{"compound": "Ir", "space_group": "#225", "system": "suspended (111)-oriented film, 1.11 nm in thickness,, thickness: 5 atomic layers, top-side adsorbate: ordered F at 7.8 atoms/nm², temperature: 300 K, transport direction: [1-21]", "method": "r²SCAN", "remark": "not checked against measurements; for the clean film: its moments are unsure", "ballistic conductance ratio G/G_clean (same crystallographic direction)": 0.843}
{"compound": "NiSi", "space_group": "Pnma", "system": "free-standing 0.84 nm thick (001) film, 12 atomic layers, both faces Si-terminated and cut 0.59 Å above the next Ni layer, with 5.9 F atoms/nm² adsorbed in an ordered layer on the top face, 300 K, current along [100]", "method": "PBEsol on rescaled r2SCAN geometries", "remark": "not checked against measurements; for the clean film: a slightly lower magnetic state may exist", "ballistic conductance ratio G/G_clean (same crystallographic direction)": 0.819}
{"compound": "NiSi2", "space_group": "Fm-3m", "system": "free-standing 0.62 nm thick (111) film, 6 atomic layers, both faces Si-terminated and cut 0.78 Å above the next Ni layer, with 8 Cl atoms/nm² adsorbed in an ordered layer on the top face, 300 K, current along [10-1]", "method": "r²SCAN", "remark": "not checked against measurements; for the clean film: a slightly lower magnetic state may exist", "ballistic conductance ratio G/G_clean (same crystallographic direction)": 1.10}
{"compound": "MoP", "space_group": "P-6m2", "system": "free-standing 0.8 nm thick (0001) film, 5 atomic layers, both faces Mo-terminated, with 5.5 F atoms/nm² adsorbed in an ordered layer on the top face, 300 K, current along [1-100]", "method": "PBEsol on rescaled r2SCAN geometries", "remark": "not checked against measurements; for the clean film: functionals differ widely on its moments", "ballistic conductance ratio G/G_clean (same crystallographic direction)": 0.699}